First-principles data

Calculations on the (111) facet of Cu3Au-type Pt3In with RPA, on RPBE's structures yield a H adsorption energy (RPA) of -0.56 eV, a CO adsorption energy (RPA) of -1.37 eV and an atomic hydrogen adsorption energy minus CO adsorption energy within the random-phase approximation (RPA) of 0.81 eV. Calculations on the (100) facet of cubic FePdSb6 in No. 201 (slab: large) with the study of adsorption in HSE06+D4 (starting from r²SCAN+rVV10's structures) yield a HSE06-D4 adsorption energy of NH3 of -1.35 eV.